First-principles data

| crystal | symmetry | case | functional | remark | result |
|---|---|---|---|---|---|
| Y2MnTe4 | Fd-3m | - | r2SCAN+rVV10 | - | ω_max 205 cm^-1; highest long-wavelength LO phonon frequency ωLO 205 cm^-1; average phonon frequency ⟨ω⟩ 114 cm^-1; Debye temperature from the mean phonon frequency 219 K; largest frequency gap in the phonon band structure 10 cm^-1; zero-point energy (ZPE) 21.3 meV per atom |
| HfGeTe4 | Cmc21 | holes | r2SCAN+SOC | The undoped crystal's own electrons and holes change the coefficient by 10 μV/K or more up to 10¹⁸ per cm³ at 600 K and up to 10¹⁹ at 900 K, and the second set's often at heavier doping and lower temperature too. Those values hang on the gap, and on giving electrons and holes the same relaxation time. r2SCAN usually makes a gap too narrow. HSE06 gives these bands a gap of 0.64 eV | absolute Seebeck coefficient S(T = 600 K) at doping level N = 1e+18 cm⁻³ 211 μV/K; absolute Seebeck coefficient S(T = 600 K) at doping level N = 1e+19 cm⁻³ 290 μV/K; absolute Seebeck coefficient S(T = 600 K) at doping level N = 1e+20 cm⁻³ 145 μV/K; absolute Seebeck coefficient S(T = 600 K) at doping level N = 1e+21 cm⁻³ 61 μV/K |
| CaCuN | P4_2/mmc | - | DFT-r2SCAN | - | total (electronic + ionic) dielectric constant 16.8 |
| RbAuO2 | Cmcm | at 300 K | DFT-r2SCAN | - | phononic part of the thermal conductivity 4.5 W/m-K; phonon thermal conductivity of the isotopically pure crystal 4.5 W/m-K; polycrystalline lattice thermal conductivity (100 nm grain size) 3.8 W/m-K; thermal diffusivity of the lattice 2.8 mm²/s; isochoric volumetric heat capacity 1.58 MJ/(m³ K); heat-capacity-weighted anharmonic phonon linewidth as a percentage of frequency 3.0 |